First-principles data

| Formula | System | Functional | Remark | Result |
|---|---|---|---|---|
| O vacancy in amorphous In–Ga–Zn–O with a cation ratio In:Ga:Zn of 10:1:1 | Δμ = 0 relative to ½O2, E_F = CBM, sample 1 with 177 atoms | DFT (r2SCAN) | a learned potential made the glass; not checked against measurements; the neutral vacancy may ionise in a larger cell | formation energy at the most stable site in charge state 0 2.69 eV |
| α-cristobalite SiO2(101) with 4.9 single silanols per nm² | O atom (in C2H6InO3; bonded to C, O and In) of the adsorbed product of the step O-InMe2* + O3 → O-InMe(OOOMe)* (earlier: InMe3 binds at O-H and loses Me as CH4), coverage 0.61 per nm² | r2SCAN+rVV10 | the product may have lower forms | bonded O–C distance 1.43 Å; bond length d(O-O) 1.47 Å; bonded O–In distance 2.48 Å; height h above the top non-H atom of the adsorbate-free slab 2.7 Å |
| V_O with NH added, near the amorphous Al2O3/amorphous InGa3Zn2O8 interface | depth in a-InGa3Zn2O8 = 0.3 Å, relative to interface 1 | hybrid DFT (HSE06) | one site in one model; not checked against measurements | NH binding energy (positive = bound) vs. the free radical, charge state 0 before and after 4.39 eV |
| Sn substituting for Al at the (101)[010] symmetric tilt grain boundary in θ-CuAl2 | substituting on the most open Al site, one solute atom per 0.92 nm² | DFT (r2SCAN) | not checked against measurements; a lower structure of the clean boundary exists | solute binding energy relative to a substitutional site in bulk CuAl2, negative if bound -0.38 eV |